We ran PBEsol on a Lu-for-Nd substitution in NdGa₆ [P4/nbm] (1 in 4) and found that its ΔE_sub is 0.59 eV.
We ran r2SCAN+SOC on Mg4Y5Zn [P4/mmm] (remark: doubtful: it includes the strain energy of another functional's geometry) and found that its formation energy per atom is -0.18 eV/atom.